Simulation summary

r2SCAN run on HfCu (space group P4/nmm), (001) surface finished: vacuum work function = 4.5 eV
r2SCAN run on ScWB4 (space group P2/m), (21-2) facet finished: vacuum work function = 4.5 eV